First-principles data

Q: What does r2SCAN meta-GGA give for AlCo (Pm-3m) (under uniaxial compression along [100], all other stress components relaxed) (remark: run without spin, though a magnetic state lies lower at the highest stress; past the first instability in r2SCAN)?
A: The shortest interatomic distance d(Co–Co) at the highest stress for pairs that were neighbours before straining is 1.97 Å, the longest Co–Co bond length at peak stress (bonds as defined in the unstrained crystal) is 3.28 Å, the shortest interatomic distance d(Al–Al) at the highest stress for pairs that were neighbours before straining is 1.97 Å, the longest Al–Al bond length at peak stress (bonds as defined in the unstrained crystal) is 3.28 Å, the smallest cobalt–aluminum separation at maximum stress between atoms that were neighbours at zero strain is 2.52 Å and the d_max(Co–Al) at peak stress over pairs that are neighbors at zero strain is 2.52 Å.